DFT results

According to r²SCAN, a Ga atom (bonded to 4 O; 2.65 Å from the defect) at interstitial H (charge -1; as H on metal; nearest metals Ga at 1.7 Å, In at 1.8 Å, Ga at 2.7 Å, In at 3.1 Å and Ga at 3.3 Å) in In-Ga-O in the amorphous phase (In:Ga at. ratio 1:1) (remark: not checked against measurements; a learned potential made the glass; usually not the lowest form at this charge; includes a lasting rearrangement of the glass; without the cell's charged background, about 0.2 eV higher per unit of positive charge; with the core hole its sign may differ) has an initial-state Ga 1s binding-energy shift (relative to its element's mean in the defect-free film) of 0.49 eV and an initial-state Ga 1s binding-energy shift (relative to the same atom without the defect) of 0.27 eV.
According to r²SCAN, a complex of a Ti substitutional on Si and the N vacancy in β-Si3N4 (on the N site with 3 Si neighbours at a mean 1.74 Å, net spin 1 μB at charge -2 and 2 μB at charge -3) (remark: the spin is unsure; such barriers missed their lab check, and real ones can be far lower) has a classical capture barrier from the configuration-coordinate curves (electron capture at charge -2) of 0.12 eV and a Marcus capture barrier (electron capture at charge -2) of 0.12 eV.
According to r²SCAN+rVV10, the P21/c monoclinic phase of HfO2 with Al dopants on 12.5% of cation sites and W co-dopants on 6.25% (stress-free, one quasi-random Hf26Al4W2O64 cell) (remark: not checked against measurements) has a Hill bulk modulus of 210 GPa and a Hill shear modulus of 89 GPa.
According to B3LYP-D4/C-PCM, TS3 for Si–O bond cleavage in Si(OSiH3)2(OH)-OH (SiO2 cluster model) by aqueous H2PO4⁻ (3 further explicit waters, etchant at 1 mol/L, associative path; at this point: Si-O breaks) has a Si-O distance (bond to the leaving group) of 2.202 Å and a magnitude of the imaginary frequency of 108 cm-1.
According to DD-PBE0 on HSE06 geometries, a W substitutional on Hf in polar orthorhombic HfO2 (Pca21, No. 29) (charge +1, spin 1/2, about C1 symmetry, nucleus: W with 7 O at 1.93 to 2.20 Å, part of the defect and with the most spin) (remark: transition-metal guests' couplings missed their lab check; the electron may be partly the host's own; the orbital term is left out, and may be large; the isotropic part lacks core polarization) has an axial ¹⁸³W hyperfine coupling b (A∥ = a + 2b) of -33.8 MHz.
According to RPBE//rev-vdW-DF2, MoOF4* → MoF4* + O* on Mo(110) precovered with 10.7 CO/nm² (1.12 nm² cell) (remark: a ligand has nearly left the adsorbed molecule; the barrier may be far too high, as the path may not begin at the reactant's lowest pose; the saddle has no imaginary mode on a rigid slab; the reactant is unbound in this method, so this means little) has an activation barrier from the adsorbed reactant of 0.81 eV.
At the ωB97M-V/SMD//B3LYP-D4 level, the attack of aqueous F⁻ that breaks the Si–Si bond of the SiGe cluster model Si(OH)3-Si(SiH3)2GeH3 (3 further explicit waters, etchant at 1 mol/L, associative path) (remark: this method missed its lab check) shows an electronic energy of the product complex relative to the separated reactants of -138.0 kJ/mol.
According to DD-r²SCAN, Be on Al's site next to interstitial H in wurtzite AlN (P63mc) (in its lowest form at each charge) (remark: the pair may not be bound; not checked against measurements) has a transition level above valence band (0/-2) of 4.94 eV, a pressure coefficient of the transition level's height above the valence band (0/-2) of 3 meV/GPa and a pressure coefficient of the transition level's depth below the conduction band (0/-2) of 41 meV/GPa.
According to r²SCAN, an additional N atom in a-Ta50Si20N30 (in one cell, at the highest saddle of the easiest endless path, with nearby atoms Si 1.76, Ta 2.04, Ta 2.13 Å away, without zero-point energy) (remark: not checked against measurements; exchange with the host's own atoms wasn't searched, and may be easier; for H in metallic glasses such barriers are mostly above the measured ones; a learned potential made the glass) has an activation energy of permeation (per atom, from N2 gas) of 0.63 eV and an activation energy of diffusion of 1.76 eV.
According to HSE06-D3//r²SCAN+rVV10, hexafluorobutadiene adsorbed on GaN(0001), with OH on three in four of the top Ga atoms and H2O on the rest (coverage 0.95 per nm², intact) (remark: not checked against measurements; the slab has an unscreened polarization field; the surface is metastable, as it has a lower form; at best metastable, as a reacted form is lower in r2SCAN+rVV10) has an adsorption energy (negative if bound) of -0.35 eV.
At the LAK on r²SCAN geometries level, cubic ZnS (F-43m) with I on 3.12% of the S sites (8.0×10²⁰ cm⁻³) (periodic array of neutral dopants, at the undoped r2SCAN lattice, no spin-orbit coupling) (remark: not checked against measurements) shows a shift of the valence band edge on doping (aligned at the host's cores) of -0.025 eV, a spectral weight kept by the valence band edge of 98 %, a share of the valence band edge on I of 2.2 %, a shift of the conduction band edge on doping (aligned at the host's cores) of -0.027 eV, a spectral weight kept by the conduction band edge of 94 % and a share of the conduction band edge on I of 0.6 %.
According to DD-PBE0 on HSE06 geometries, a complex of a P substitutional on Si and the H interstitial in β-SiC (3C polytype, charge +1, spin 1/2, about C3v symmetry, nucleus: P with 1 H at 1.72 Å and 3 C at 1.77 Å, part of the defect and with the most spin) (remark: this charge is never the stable one; the isotropic part lacks core polarization) has an isotropic ³¹P hyperfine coupling a of 318 MHz and an axial ³¹P hyperfine coupling b (A∥ = a + 2b) of 173 MHz.